HSE03 run on CsPbBr2Cl (P4/mmm) (remark: doubtful: it includes the strain energy of another functional's geometry) finished: E_mix (ref. CsPbBr3 and CsPbCl3, both Pm-3m) = 1.526 meV/atom
r2SCAN+D3(BJ) run on Cs2Pb2Br5Cl (I4/mmm) (remark: doubtful: it includes the strain energy of another functional's geometry) finished: E_mix (ref. CsPbBr3 and CsPbCl3, both Pm-3m) = 1.322 meV/atom
PBEsol0 run on CsPbBrCl2 perovskite (P4/mmm) (remark: doubtful: it includes the strain energy of another functional's geometry) finished: E_mix (ref. CsPbBr3 and CsPbCl3, both Pm-3m) = 0.766 meV/atom